Calculated properties

compound	symmetry	system	theory	remark	phonon thermal conductivity normal to the c-axis at 300 K [W m-1 K-1]	c-axis lattice thermal conductivity κ<sub>L</sub> at 300 K [W m-1 K-1]
4H-silicon carbide	P6<sub>3</sub>mc	Be substitutional on C, 4H, C(k) site, q = -2, defect concentration 1×10²⁰ cm⁻³, free-carrier scattering neglected	HSE06 (partly with r2SCAN force constants) + T-matrix and Boltzmann transport	the same calculation in r2SCAN missed its lab check on dopants that give free carriers; the defect's scattering is probably a little low; the change in the bonds probably reaches beyond the atoms calculated	305	262